Computed values

HSEsol predicts that Bi3SbSeTe5 (Pm, #6) (+0.5% (001) biaxial strain) has a computed band-gap energy of 0.49 eV.

HSE06 gives LaYSbBi (R3m) (+2% uniaxial strain along [11-20], other dimensions held) a computed band-gap energy of 0.00 eV.

optB88-vdW gives Al2InAs3 (Cmc21) (+0.75% uniaxial strain along [001]) a computed band-gap energy of 1.05 eV.

evGW0@r2SCAN gives Fe3AlInSi3 (P-1, #2) (+2% (001) biaxial strain) (remark: doubtful) a computed band-gap energy of 0.78 eV.

HSE06 predicts that Sc4In3S (Cmmm, #65) has a computed band-gap energy of 0.00 eV.

PBEsol predicts that Sr2Ca2Sb2S (I4/mmm, #139) (+2.25% shear deformation between [001] and [110]) has a computed band-gap energy of 0.71 eV.

HSE06 gives TaNbAu8 (P4/m) a computed band-gap energy of 0.00 eV.

PBEsol0 gives antiperovskite Y3TlC (Pm-3m, #221) a computed band-gap energy of 0.00 eV.

HSE06 gives MoVTe4 (P-3m1) (-1% biaxial strain in the (0001) plane) a computed band-gap energy of 0.69 eV.

r2SCAN+D4 predicts that ZnGa2SiO6 (P-6m2, #187) has a computed band-gap energy of 0.00 eV.

PBE0-1/3+SOC gives NaIBr2 (R-3m, #166) a computed band-gap energy of 3.40 eV.

B3LYP gives HCoOCl (P6_3mc, #186) (↑↓↑↓ spin order) (remark: doubtful) a computed band-gap energy of 2.28 eV.